Formula, Symmetry, Case, Method, Work function [eV]
TcNi2B2, #47, "(122) surface plane, treated as non-magnetic", DFT-r2SCAN, 5.02